{"formula": "Σ31 (651)[-111] symmetric tilt grain boundary in rock-salt TiN", "xc": "r2SCAN + Landauer transport", "remark": "this method missed its lab check on pure metals' clean boundaries; may not be converged", "specific resistance [fΩ m²]": 0.684, "mean electron reflection probability [%]": 46.4, "Landauer conductance per unit area [×10¹⁵ S/m²]": 0.6784}
{"formula": "Σ61 (954)[-111] symmetric tilt grain boundary in fcc Rh", "xc": "LAK + Landauer transport", "remark": "the same calculation in r2SCAN missed its lab check", "specific resistance [fΩ m²]": 0.385, "mean electron reflection probability [%]": 47.3, "Landauer conductance per unit area [×10¹⁵ S/m²]": 1.227}
{"formula": "Σ33 (714)[11-2] symmetric tilt grain boundary in fcc Cu", "xc": "r2SCAN + Landauer transport", "remark": "this method missed its lab check", "specific resistance [fΩ m²]": 0.128, "mean electron reflection probability [%]": 12.9, "Landauer conductance per unit area [×10¹⁵ S/m²]": 1.007}
{"formula": "BCC W(110) to CsCl-type RhAl(110) contact", "case": "listed from the bottom up, matched at 11:6 surface cells, strained by up to 0.9%, each crystal's close-packed rows turned from the last one's by 9°", "xc": "PBEsol + Landauer transport", "remark": "the same calculation in r2SCAN missed its lab check on sharp joins of pure metals; an idealized interface", "specific resistance [fΩ m²]": 3.79, "average probability that an electron coming from the lower W is reflected [%]": 80.0, "average reflection probability of electrons arriving from the overlying RhAl [%]": 56.3, "Landauer conductance per unit area [×10¹⁵ S/m²]": 0.1800}
{"formula": "asymmetric 27.8° grain boundary (2 -8 7)/(-10 4 1) (Σ13) in CsCl-type RhAl", "xc": "PBEsol + Landauer transport", "remark": "the same calculation in r2SCAN missed its lab check on pure metals' clean boundaries; a lower structure may exist; a form of nearly equal energy has another resistance", "specific resistance [fΩ m²]": 3.41, "⟨R⟩ for electrons impinging from the (2 8̄ 7) grain [%]": 58.7, "⟨R⟩ for electrons impinging from the (1̄0 4 1) grain [%]": 61.4, "Landauer conductance per unit area [×10¹⁵ S/m²]": 0.1762}
{"formula": "hcp Ru(0001) / 11 atomic planes of Ta-terminated WC-type TaN(0001) / hcp Ru(0001) junction", "case": "listed from the bottom up, matched at 16:13:16 surface cells, strained by up to 1.4%, each crystal's close-packed rows turned from the last one's by 14° then 14°", "xc": "r2SCAN + Landauer transport", "remark": "this method missed its lab check on sharp joins of pure metals; an idealized interface; tunneling, so only an order of magnitude", "specific resistance [fΩ m²]": 72.2, "mean electron reflection probability [%]": 99.2, "Landauer conductance per unit area [×10¹⁵ S/m²]": 0.01373}
{"formula": "Σ19 (532)[-111] symmetric tilt grain boundary in fcc Ag", "xc": "PBEsol + Landauer transport", "remark": "the same calculation in r2SCAN missed its lab check", "specific resistance [fΩ m²]": 0.200, "mean electron reflection probability [%]": 14.8, "Landauer conductance per unit area [×10¹⁵ S/m²]": 0.7431}
{"formula": "(101̄2)[12̄10] symmetric tilt GB in hcp Re", "xc": "PBEsol+SOC + Landauer transport", "remark": "the same calculation in r2SCAN missed its lab check", "specific resistance [fΩ m²]": 0.813, "mean electron reflection probability [%]": 44.7, "Landauer conductance per unit area [×10¹⁵ S/m²]": 0.5496}
{"formula": "the bcc W(110) / 4 atomic planes of bcc Ta(110) / fcc Cu(111) junction", "case": "listed from the bottom up, matched at 7:7:9 surface cells, strained by up to 3.8%, each crystal's close-packed rows turned from the last one's by 0° then 6°", "xc": "PBEsol + Landauer transport", "remark": "the same calculation in r2SCAN missed its lab check on sharp joins of pure metals; an idealized interface", "specific resistance [fΩ m²]": 3.30, "average probability that an electron coming from the lower W is reflected [%]": 73.4, "electron reflection coefficient R (mean), top Cu side incidence [%]": 79.2, "Landauer conductance per unit area [×10¹⁵ S/m²]": 0.2315}
{"formula": "bcc Mo(110) / C2/m CuAl(010) junction", "case": "listed from the bottom up, matched at 19:2 surface cells, strained by up to 0.6%, each crystal's close-packed rows turned from the last one's by 2°", "xc": "r2SCAN + Landauer transport", "remark": "this method missed its lab check on sharp joins of pure metals; an idealized interface", "specific resistance [fΩ m²]": 1.97, "average probability that an electron coming from the lower Mo is reflected [%]": 72.9, "average reflection probability of electrons arriving from the overlying CuAl [%]": 50.4, "Landauer conductance per unit area [×10¹⁵ S/m²]": 0.3128}
{"formula": "fcc Cu(111) / Rh2Si-terminated MnP-type RhSi(101) junction", "case": "listed from the bottom up, matched at 20:4 surface cells, strained by up to 1.8%, each crystal's close-packed rows turned from the last one's by 10°", "xc": "LAK + Landauer transport", "remark": "the same calculation in r2SCAN missed its lab check on sharp joins of pure metals; an idealized interface; sensitive to the cell, as the crystal has few channels", "specific resistance [fΩ m²]": 5.42, "average probability that an electron coming from the lower Cu is reflected [%]": 89.5, "average reflection probability of electrons arriving from the overlying RhSi [%]": 37.0, "Landauer conductance per unit area [×10¹⁵ S/m²]": 0.1168}
{"formula": "asymmetric 48.2° grain boundary (5 -7 1)/(-1 -1 1) (Σ15) in L12 Al3Lu", "xc": "PBEsol + Landauer transport", "remark": "the same calculation in r2SCAN missed its lab check on pure metals' clean boundaries; a form of nearly equal energy has another resistance", "specific resistance [fΩ m²]": 1.94, "⟨R⟩ for electrons impinging from the (5 7̄ 1) grain [%]": 54.0, "⟨R⟩ for electrons impinging from the (1̄ 1̄ 1) grain [%]": 52.1, "Landauer conductance per unit area [×10¹⁵ S/m²]": 0.2740}
{"formula": "(101̄7)[12̄10] symmetric tilt GB in hcp Ru", "xc": "PBEsol + Landauer transport", "remark": "the same calculation in r2SCAN missed its lab check", "specific resistance [fΩ m²]": 0.689, "mean electron reflection probability [%]": 54.2, "Landauer conductance per unit area [×10¹⁵ S/m²]": 0.7863}
{"formula": "56-degree asymmetric boundary joining the (5 1̄ 2) and (2 1̄ 1̄) faces of two FeB-type TiSi grains", "xc": "LAK + Landauer transport", "remark": "the same calculation in r2SCAN missed its lab check on pure metals' clean boundaries; a lower structure may exist", "specific resistance [fΩ m²]": 6.19, "mean electron reflection probability [%]": 59.5, "Landauer conductance per unit area [×10¹⁵ S/m²]": 0.09612}
{"formula": "Σ5 (310)[001] symmetric tilt grain boundary in L12 Al3Sc", "xc": "PBEsol + Landauer transport", "remark": "the same calculation in r2SCAN missed its lab check on pure metals' clean boundaries", "specific resistance [fΩ m²]": 1.76, "mean electron reflection probability [%]": 50.5, "Landauer conductance per unit area [×10¹⁵ S/m²]": 0.2876}
{"formula": "the hcp Ru(0001) / 4 atomic planes of bcc Mo(110) / hcp Ru(0001) junction", "case": "listed from the bottom up, matched at 15:14:15 surface cells, strained by up to 1.8%, each crystal's close-packed rows turned from the last one's by 11° then 11°", "xc": "PBEsol + Landauer transport", "remark": "the same calculation in r2SCAN missed its lab check on sharp joins of pure metals; an idealized interface", "specific resistance [fΩ m²]": 1.33, "mean electron reflection probability [%]": 68.7, "Landauer conductance per unit area [×10¹⁵ S/m²]": 0.5182}